| formula | symmetry | case | method | remark | average work function of the top and bottom surfaces [eV] |
|---|---|---|---|---|---|
| CoSi | P2_13 | free-standing 0.66 nm thick (100) film, 12 atomic layers, both surfaces ending in Co/Si, truncated 0.87 Å above the next Co/Si layer, ordered top-side H adsorbate layer, 5.2 × 10¹⁴ atoms/cm² | PBEsol on rescaled r2SCAN geometries | this method missed its lab check on elements' work functions | 4.69 |